Relaxed structures from a DFT study of Rh(CO) adsorbed on Al/Rh-terminated RhAl(110) precovered with 5.9 Al(CH3) per nm²

They can include metastable forms and reference structures, such as a clean host or a free molecule. Learned potentials proposed many of the starting structures, and made any amorphous part.

A slab (Al38C7H18ORh33), relaxed in rev-vdW-DF2 with the first 32 atoms held:
97
Lattice="10.3569 0 0 -3.4523 9.7646 0 0 0 25" pbc="T T F"
Rh 0.863 1.221 6
Al 3.452 1.221 6
Rh 6.042 1.221 6
Al 8.631 1.221 6
Al 0 3.662 6
Rh 2.589 3.662 6
Al 5.178 3.662 6
Rh 7.768 3.662 6
Rh -0.863 6.103 6
Al 1.726 6.103 6
Rh 4.315 6.103 6
Al 6.905 6.103 6
Al -1.726 8.544 6
Rh 0.863 8.544 6
Al 3.452 8.544 6
Rh 6.042 8.544 6
Al 0 0 8.114
Rh 2.589 0 8.114
Al 5.178 0 8.114
Rh 7.768 0 8.114
Rh -0.863 2.441 8.114
Al 1.726 2.441 8.114
Rh 4.315 2.441 8.114
Al 6.905 2.441 8.114
Al -1.726 4.882 8.114
Rh 0.863 4.882 8.114
Al 3.452 4.882 8.114
Rh 6.042 4.882 8.114
Rh -2.589 7.324 8.114
Al 0 7.324 8.114
Rh 2.589 7.324 8.114
Al 5.179 7.324 8.114
Rh 0.867 1.226 10.194
Al 3.45 1.22 10.215
Rh 6.06 1.2 10.213
Al 8.627 1.227 10.237
Al 0.001 3.659 10.215
Rh 2.586 3.658 10.191
Al 5.176 3.657 10.228
Rh 7.756 3.675 10.22
Rh -0.888 6.114 10.213
Al 1.722 6.099 10.228
Rh 4.32 6.109 10.221
Al -1.718 8.542 10.237
Rh 0.88 8.537 10.22
Rh 6.04 8.541 10.238
Al 6.908 6.101 10.254
Al 3.449 8.546 10.254
Al 0.013 0.018 12.301
Rh 4.326 2.445 12.279
Rh 9.489 2.414 12.304
Al 3.419 4.835 12.318
Rh 0.863 4.894 12.279
Rh -0.887 9.751 12.304
Al 5.114 0.036 12.427
Al 6.883 2.457 12.362
Al -1.67 4.833 12.426
Rh 6.075 4.865 12.374
Al 0.022 7.309 12.361
Rh 2.562 7.35 12.374
Al 5.227 7.392 12.36
Rh 7.741 0.029 12.457
Al 1.731 2.448 12.508
Rh -2.553 7.308 12.459
Al 8.765 1.349 14.327
Rh 4.34 6.137 14.337
Al -1.65 8.713 14.327
Al 4.814 3.613 14.409
Al 1.801 5.747 14.408
Al 6.87 6.047 14.469
Al 3.415 8.494 14.468
H 5.186 0.053 15.893
H -1.698 4.86 15.881
C 7.74 5.418 16.123
C 2.542 9.107 16.126
C 4.978 2.83 16.21
C 1 5.648 16.206
C 4.498 6.362 16.188
C 9.041 1.459 16.265
H 5.91 2.26 16.343
H 0.143 6.326 16.327
C -1.631 9.015 16.265
H 4.146 2.125 16.377
H 0.625 4.625 16.38
H 1.939 0.328 16.465
H -0.378 1.998 16.473
H 9.1 0.469 16.746
H 7.066 4.738 16.667
H 2.096 8.249 16.653
H -0.779 8.498 16.736
H 8.225 2.018 16.752
H 8.018 6.224 16.819
H -2.55 8.671 16.766
H 3.225 9.603 16.833
H 4.932 3.598 16.996
H 1.732 5.877 16.994
O 4.574 6.47 17.342

A slab (Al38C7H18ORh33), relaxed in rev-vdW-DF2 with the first 32 atoms held:
97
Lattice="10.3569 0 0 -3.4523 9.7646 0 0 0 25" pbc="T T F"
Rh 0.863 1.221 6
Al 3.452 1.221 6
Rh 6.042 1.221 6
Al 8.631 1.221 6
Al 0 3.662 6
Rh 2.589 3.662 6
Al 5.178 3.662 6
Rh 7.768 3.662 6
Rh -0.863 6.103 6
Al 1.726 6.103 6
Rh 4.315 6.103 6
Al 6.905 6.103 6
Al -1.726 8.544 6
Rh 0.863 8.544 6
Al 3.452 8.544 6
Rh 6.042 8.544 6
Al 0 0 8.114
Rh 2.589 0 8.114
Al 5.178 0 8.114
Rh 7.768 0 8.114
Rh -0.863 2.441 8.114
Al 1.726 2.441 8.114
Rh 4.315 2.441 8.114
Al 6.905 2.441 8.114
Al -1.726 4.882 8.114
Rh 0.863 4.882 8.114
Al 3.452 4.882 8.114
Rh 6.042 4.882 8.114
Rh -2.589 7.324 8.114
Al 0 7.324 8.114
Rh 2.589 7.324 8.114
Al 5.179 7.324 8.114
Rh 0.863 1.221 10.196
Al 3.453 1.216 10.236
Rh 6.041 1.22 10.229
Al 8.63 1.225 10.236
Rh 2.613 3.644 10.216
Al -0.007 3.665 10.216
Rh 7.755 3.675 10.22
Rh -0.863 6.103 10.191
Al 1.722 6.104 10.231
Rh 4.316 6.103 10.224
Al 6.909 6.102 10.231
Al -1.719 8.54 10.216
Rh 0.876 8.53 10.22
Rh 6.018 8.562 10.216
Al 5.181 3.662 10.251
Al 3.449 8.543 10.251
Rh 2.608 0.035 12.302
Rh 9.475 2.405 12.303
Al 3.421 4.817 12.343
Rh 0.859 4.925 12.274
Rh 7.773 7.281 12.274
Al 5.212 7.39 12.343
Rh 7.759 0.032 12.443
Rh 4.323 2.408 12.443
Al 1.649 2.49 12.372
Al 6.907 2.456 12.361
Al -1.678 4.85 12.448
Rh 6.079 4.863 12.381
Rh 2.552 7.341 12.381
Al -3.375 9.716 12.373
Al 1.723 9.749 12.36
Al -0.047 7.354 12.45
Al 3.251 1.141 14.332
Al 8.828 1.298 14.332
Rh 4.318 6.106 14.34
Al 1.782 5.75 14.418
Al 6.856 6.441 14.417
Al 5.141 3.722 14.46
Al 3.482 8.485 14.459
H 0.143 4.766 16.113
H -1.847 7.396 16.114
H 5.681 0.28 16.15
C 2.814 1.2 16.244
C 9.252 1.235 16.247
H 6.378 2.164 16.167
C 5.881 3.143 16.196
C 0.906 5.558 16.173
C 4.323 6.118 16.21
C 7.755 6.595 16.163
C 2.725 9.066 16.187
H 8.283 5.669 16.44
H 9.675 0.249 16.506
H 2.062 0.43 16.478
H -0.35 1.999 16.489
H 2.38 2.183 16.499
H 6.619 3.884 16.544
H 0.394 6.48 16.489
H 1.983 8.325 16.528
H 3.681 1.038 16.9
H 8.38 1.403 16.895
H 5.094 3.09 16.966
H 1.624 5.289 16.962
H 7.051 6.831 16.974
H 3.503 9.12 16.967
O 4.325 6.124 17.371

A slab (Al38C7H18ORh33), relaxed in rev-vdW-DF2 with the first 32 atoms held:
97
Lattice="10.3569 0 0 -3.4523 9.7646 0 0 0 25" pbc="T T F"
Rh 0.863 1.221 6
Al 3.452 1.221 6
Rh 6.042 1.221 6
Al 8.631 1.221 6
Al 0 3.662 6
Rh 2.589 3.662 6
Al 5.178 3.662 6
Rh 7.768 3.662 6
Rh -0.863 6.103 6
Al 1.726 6.103 6
Rh 4.315 6.103 6
Al 6.905 6.103 6
Al -1.726 8.544 6
Rh 0.863 8.544 6
Al 3.452 8.544 6
Rh 6.042 8.544 6
Al 0 0 8.114
Rh 2.589 0 8.114
Al 5.178 0 8.114
Rh 7.768 0 8.114
Rh -0.863 2.441 8.114
Al 1.726 2.441 8.114
Rh 4.315 2.441 8.114
Al 6.905 2.441 8.114
Al -1.726 4.882 8.114
Rh 0.863 4.882 8.114
Al 3.452 4.882 8.114
Rh 6.042 4.882 8.114
Rh -2.589 7.324 8.114
Al 0 7.324 8.114
Rh 2.589 7.324 8.114
Al 5.179 7.324 8.114
Rh 0.838 1.238 10.216
Al 3.454 1.216 10.229
Rh 6.024 1.228 10.22
Al 8.627 1.22 10.238
Rh 2.589 3.662 10.223
Rh 7.768 3.662 10.229
Rh -0.845 6.096 10.22
Al 1.725 6.107 10.229
Rh 4.341 6.086 10.216
Al 6.908 6.103 10.237
Al -1.722 8.538 10.215
Rh 0.863 8.544 10.191
Rh 6.042 8.544 10.197
Al 3.448 8.55 10.215
Al 0 3.666 10.252
Al 5.179 3.658 10.252
Rh 2.627 0.008 12.269
Rh 7.796 0.031 12.304
Al 1.674 2.393 12.342
Al 3.504 4.931 12.342
Rh 2.551 7.315 12.27
Rh 7.739 7.292 12.304
Rh 4.34 2.408 12.381
Al 6.89 2.433 12.356
Rh 9.462 2.441 12.447
Al -1.712 4.891 12.356
Rh 0.838 4.915 12.38
Rh 6.074 4.882 12.447
Al -0.045 7.358 12.449
Al 5.109 7.38 12.377
Al -3.382 9.708 12.377
Al 1.771 9.73 12.45
Al 8.612 1.02 14.335
Rh 2.59 3.663 14.346
Al 6.925 6.304 14.335
Al 3.077 1.145 14.418
Al 2.095 6.179 14.417
Al 0.065 3.672 14.46
Al 5.114 3.651 14.46
H 7.022 2.965 16.13
H 1.944 8.166 16.06
H -0.31 8.914 16.052
C 3.063 0.24 16.169
C 5.928 3.057 16.159
C 2.598 3.668 16.218
C -0.752 4.273 16.156
H 8.506 4.267 16.159
C 2.097 7.083 16.168
C 8.78 0.64 16.251
C 6.762 6.688 16.251
H 9.702 0.056 16.412
H 5.523 2.065 16.422
H -0.429 5.308 16.36
H 5.788 7.175 16.434
H 7.933 0.024 16.595
H 3.093 6.928 16.621
H 7.55 7.391 16.566
H 2.094 0.458 16.652
H 3.849 0.575 16.863
H 8.833 1.535 16.887
H 6.819 5.799 16.895
H 1.357 6.693 16.884
H -0.415 3.662 17.008
H 5.676 3.733 16.992
O 2.602 3.67 17.378

A slab (Al38C6H18Rh32), relaxed in rev-vdW-DF2 with the first 32 atoms held:
94
Lattice="10.3569 0 0 -3.4523 9.7646 0 0 0 25" pbc="T T F"
Rh 0.863 1.221 6
Al 3.452 1.221 6
Rh 6.042 1.221 6
Al 8.631 1.221 6
Al 0 3.662 6
Rh 2.589 3.662 6
Al 5.178 3.662 6
Rh 7.768 3.662 6
Rh -0.863 6.103 6
Al 1.726 6.103 6
Rh 4.315 6.103 6
Al 6.905 6.103 6
Al -1.726 8.544 6
Rh 0.863 8.544 6
Al 3.452 8.544 6
Rh 6.042 8.544 6
Al 0 0 8.114
Rh 2.589 0 8.114
Al 5.178 0 8.114
Rh 7.768 0 8.114
Rh -0.863 2.441 8.114
Al 1.726 2.441 8.114
Rh 4.315 2.441 8.114
Al 6.905 2.441 8.114
Al -1.726 4.882 8.114
Rh 0.863 4.882 8.114
Al 3.452 4.882 8.114
Rh 6.042 4.882 8.114
Rh -2.589 7.324 8.114
Al 0 7.324 8.114
Rh 2.589 7.324 8.114
Al 5.179 7.324 8.114
Rh 0.84 1.237 10.224
Al 3.456 1.22 10.227
Rh 6.016 1.236 10.225
Al 8.634 1.22 10.225
Al 0 3.662 10.247
Al 5.178 3.661 10.247
Rh -0.838 6.087 10.225
Al 1.723 6.103 10.227
Rh 4.339 6.086 10.224
Al 6.901 6.104 10.225
Al -1.724 8.544 10.206
Rh 0.863 8.544 10.199
Al 3.451 8.544 10.206
Rh 6.042 8.544 10.196
Rh 2.589 3.662 10.254
Rh 7.768 3.662 10.25
Rh 2.621 0.032 12.287
Rh 7.799 0.029 12.287
Al 1.717 2.433 12.337
Al 6.908 2.422 12.327
Al -1.729 4.902 12.327
Al 3.462 4.891 12.337
Rh 2.557 7.292 12.287
Rh 7.737 7.294 12.287
Al -0.062 7.381 12.392
Al 5.111 7.381 12.373
Al -3.385 9.707 12.373
Al 1.788 9.708 12.392
Rh -0.859 2.433 12.481
Rh 4.321 2.432 12.483
Rh 0.857 4.891 12.483
Rh 6.037 4.89 12.481
Al 3.32 1.044 14.321
Al 8.568 0.995 14.321
Al 1.859 6.279 14.321
Al 6.968 6.328 14.321
Al 5.247 3.616 14.397
Al -0.068 3.707 14.397
C 8.5 0.663 16.259
C 3.068 0.828 16.262
C 2.11 6.496 16.262
C 7.035 6.66 16.259
H 2.21 0.161 16.445
C 5.416 3.509 16.358
C -0.237 3.813 16.358
H 2.967 7.164 16.445
H 7.382 7.691 16.437
H 4.7 9.398 16.437
H 3.954 0.362 16.726
H 9.483 0.782 16.742
H 5.332 2.474 16.719
H -1.199 3.407 16.704
H 6.378 3.917 16.704
H -0.152 4.849 16.72
H 6.052 6.541 16.743
H 1.224 6.961 16.727
H 7.798 1.344 16.768
H 2.886 1.779 16.786
H 2.294 5.545 16.786
H 7.738 5.98 16.768
H 0.557 3.228 16.853
H 4.621 4.094 16.854
